{"formula": "post-reaction complex for the gas-phase ligand metathesis MoCl4 + AlH(CH3)2 → MoHCl3 + Al(CH3)2Cl", "case": "spin multiplicity 3", "xc": "PBE0-D3(BJ)//ωB97X-D3(BJ)", "remark": "not checked against measurements", "ΔH_298 with respect to the isolated reactants [kJ/mol]": -146.2}
{"formula": "aluminium antimonide (AlSb)", "case": "Mg_i", "xc": "HSE06", "remark": "a lower state may be missing; the guest may have taken a host atom's site; a further charge may be stable; this method missed its lab check", "lowest stable net charge [e]": 0.00}
{"formula": "Pt9Cu3B5", "sg": "P-62m, #189", "case": "at the r2SCAN equilibrium geometry", "xc": "r2SCAN + Boltzmann transport with a constant mean free path", "remark": "not checked against measurements", "orbital contribution to the transverse MR ratio (3-axis avg., B·λ = 100 T·nm) [%]": 1.7, "orbital contribution to the transverse MR ratio (3-axis avg., B·λ = 1000 T·nm) [%]": 62, "orbital magnetoresistance with field parallel to current (average of three axes, B times mean free path = 100 T nm) [%]": 0.70, "orbital magnetoresistance with field parallel to current (average of three axes, B times mean free path = 1000 T nm) [%]": 23}
{"formula": "4H-SiC(0001) slab with every top-layer silicon atom terminated by one OH group", "case": "reaction O-H* + MoO2Cl2 → O-MoOCl2(OH)*, in-plane cell area 0.98 nm², pressure of the gas 10 Pa", "xc": "transition-state theory on HSE06-D3(BJ)//r2SCAN+rVV10", "remark": "r2SCAN+rVV10 missed its lab check on sticking probabilities; a higher saddle may lie on the way; a lower path may exist; an unconfirmed saddle; on the hexagonally stacked one of this polytype's two terraces; with estimated vibrations", "log10 of the rate constant from the adsorbed state in s⁻¹ at 250 °C": -4.6}